crystal  system  functional  remark  core-level Zn 2p binding-energy shift (relative to its element's mean in the defect-free film) [eV]
amorphous GaZnO_x (Ga/Zn = 2/1)  Zn atom (with a share of the trapped electrons; neighbours O at 1.95, 1.96 and 2.04 Å; nearest metal Ga at 2.33 Å; 3.9 Å from the defect) at interstitial H (charge -1; as a hydroxyl; nearest metals Zn at 2.3 Å, Ga at 2.4 Å, Zn at 2.9 Å, Ga at 2.9 Å and Ga at 3.1 Å)  LAK ΔSCF on r2SCAN geometries  not checked against measurements; a learned potential made the glass; metals trap two of the electrons; includes a lasting rearrangement of the glass; without the cell's charged background, about 0.2 eV higher per unit of positive charge  -0.80
amorphous Ga-Zn oxide (Ga:Zn = 1:1)  Zn atom (neighbours O at 1.86, 1.88 and 1.89 Å; nearest metal Zn at 2.98 Å; 2.13 Å from the defect) at an O vacancy (charge +2; the missing O was bonded to 4 Zn; nearest metals Zn at 1.8 Å, Zn at 2.1 Å, Zn at 2.4 Å, Zn at 2.5 Å and Ga at 3.0 Å)  LAK ΔSCF on r2SCAN geometries  not checked against measurements; a learned potential made the glass; without the cell's charged background, about 0.2 eV higher per unit of positive charge  0.38